When intermetallic TaRu (110) (Cmmm, orthorhombic) (9.0 Å film) is calculated with v2-sregTM, the calculated band gap is 0.0 eV.